Within r²SCAN, Pu2Li2KO7 (C2/m) is found to have a heat of formation of -2.59 eV per atom. Zn2HfCa (P4/mmm) was studied in r²SCAN, where its heat of formation equals -0.19 eV per atom. Within r²SCAN, PtHg2K3O6 (C2/m) is found to have a heat of formation of -0.94 eV per atom. Ru2CrSi (Fm-3m) was studied in r²SCAN, where its heat of formation equals -0.52 eV per atom. Within r²SCAN, YRbSiO4 (P21/m) is found to have a heat of formation of -3.13 eV per atom. Within r2SCAN+rVV10, C11H12O2S2 (P21) is found to have a heat of formation of -0.10 eV per atom. cesium perrhenate (CsReO4) (Pnma) was studied in r²SCAN, where its heat of formation equals -2.06 eV per atom. When it is measured, the formation enthalpy is -1076 kJ/mol (298 K). La2B4O9 (P-1) was studied in r²SCAN, where its heat of formation equals -3.10 eV per atom.